Calculated properties

- Ni$_{3}$PtGeSi$_{3}$ [Pm]: PBEsol (remark: doubtful: it includes the strain energy of another functional's geometry) mixing energy relative to Ni$_{4}$GeSi$_{3}$ and Pt$_{4}$GeSi$_{3}$ in the Pm structure 0.973 meV atom⁻¹